Computed values

formula; symmetry; theory; magnetic moment on the germanium atom [μ_B]
Fe5Pt6Ge; Immm, orthorhombic; r2SCAN; -0.03